r²SCAN run on Cs2In2O3 (space group R32) finished: high-frequency dielectric constant ε∞ (r2SCAN) = 4.62
r²SCAN run on Li5MgZnAs3 (space group Cm, No. 8) finished: high-frequency dielectric constant ε∞ (r2SCAN) = 8.37
r²SCAN run on RbNaMgCl4 (space group P21/c, No. 14) finished: high-frequency dielectric constant ε∞ (r2SCAN) = 2.54
r²SCAN run on Ga3AsSe3 (space group R3m, No. 160) finished: high-frequency dielectric constant ε∞ (r2SCAN) = 8.65
r²SCAN run on KIn4(PF6)4Br (space group I4, No. 79) finished: high-frequency dielectric constant ε∞ (r2SCAN) = 2.54
r²SCAN run on ZnCoRhO4 (space group P4122, No. 91) finished: high-frequency dielectric constant ε∞ (r2SCAN) = 7.08
r²SCAN run on zinc-blende GaAs (space group F-43m) finished: high-frequency dielectric constant ε∞ (r2SCAN) = 11.63; vs measured: electronic permittivity 10.9 (used at 9-11 um)
r²SCAN run on Na2BiAsS4 (space group P1, No. 1) finished: high-frequency dielectric constant ε∞ (r2SCAN) = 7.37
r²SCAN run on LiCaCuSiS4 (space group P21/c) finished: high-frequency dielectric constant ε∞ (r2SCAN) = 5.10
r²SCAN run on CdGa4ON4 (space group P63mc, No. 186) finished: high-frequency dielectric constant ε∞ (r2SCAN) = 5.62
r²SCAN run on Cs2HgSnTe4 (space group P4/nbm, No. 125) finished: high-frequency dielectric constant ε∞ (r2SCAN) = 6.83
r²SCAN run on 2H-WTe2 finished: high-frequency dielectric constant ε∞ (r2SCAN) = 14.43
r²SCAN run on Cu2B2SeS3 (space group C2, No. 5) finished: high-frequency dielectric constant ε∞ (r2SCAN) = 8.08
r²SCAN run on NiAs-type MgSe (space group P63/mmc) finished: high-frequency dielectric constant ε∞ (r2SCAN) = 5.82; vs measured: MgSe (rock salt, Fm-3m): electronic permittivity 5.9
r²SCAN run on LiGaTi2O6 (space group P-31m, No. 162) finished: high-frequency dielectric constant ε∞ (r2SCAN) = 5.44
r²SCAN run on Cs2TeSeS (space group Cc) finished: high-frequency dielectric constant ε∞ (r2SCAN) = 5.22
r²SCAN run on RbKSi6As6 (space group Pm, No. 6) finished: high-frequency dielectric constant ε∞ (r2SCAN) = 7.59
r²SCAN run on chalcopyrite CuInTe2 finished: high-frequency dielectric constant ε∞ (r2SCAN) = 11.76; vs measured: electronic permittivity 9.2 (298 K)
r²SCAN run on MgRh2S4 (space group Fd-3m, No. 227) finished: high-frequency dielectric constant ε∞ (r2SCAN) = 10.21
r²SCAN run on BaTiF6 (space group R-3m, No. 166) finished: high-frequency dielectric constant ε∞ (r2SCAN) = 2.56
r²SCAN run on Cs3TlHf2O6 (space group Ama2, No. 40) finished: high-frequency dielectric constant ε∞ (r2SCAN) = 3.64
r²SCAN run on AgCuHgZnBr6 (space group C2, No. 5) finished: high-frequency dielectric constant ε∞ (r2SCAN) = 4.97
r²SCAN run on C2H2B3N3 (space group R3m, No. 160) finished: high-frequency dielectric constant ε∞ (r2SCAN) = 3.71
r²SCAN run on RhBO3 (space group Cmcm, No. 63) finished: high-frequency dielectric constant ε∞ (r2SCAN) = 6.49
r²SCAN run on ZnBe4Te5 (space group I-4, No. 82) finished: high-frequency dielectric constant ε∞ (r2SCAN) = 7.08
r²SCAN run on AlTi3Si3O12N (space group R3, No. 146) finished: high-frequency dielectric constant ε∞ (r2SCAN) = 4.15
r²SCAN run on BeB2O4 (space group Pna21, No. 33) finished: high-frequency dielectric constant ε∞ (r2SCAN) = 2.94
r²SCAN run on Cs6Ni3As2P4 (space group Cmcm, No. 63) finished: high-frequency dielectric constant ε∞ (r2SCAN) = 7.09
r²SCAN run on alpha-Bi2O2(SeO3) (space group Aem2) finished: high-frequency dielectric constant ε∞ (r2SCAN) = 4.78
r²SCAN run on BeAl2SiN4 (space group I-42m, No. 121) finished: high-frequency dielectric constant ε∞ (r2SCAN) = 4.26
r²SCAN run on CuBS2 (space group Pmc21) finished: high-frequency dielectric constant ε∞ (r2SCAN) = 7.55
r²SCAN run on Li2CaNb4O8 (space group P2/m, No. 10) finished: high-frequency dielectric constant ε∞ (r2SCAN) = 8.27